First-principles data

the transition state of the gas-phase silylation Co(EtCp)2 + SiH4 → Co(EtCp)(SiH3) + EtCpH, doublet path; EtCpH: 1-ethylcyclopentadiene; ωB97X-D3(BJ); Co···C separation in the bond undergoing cleavage: 2.00 Å; Mayer bond order (MBO) of the Co–C bond being broken: 1.22; H···Si separation in the bond undergoing cleavage: 2.04 Å; Mayer bond order (MBO) of the H–Si bond being broken: 0.25; Co-Si distance (forming bond): 2.28 Å; MBO(Co···Si) for the bond being formed: 0.69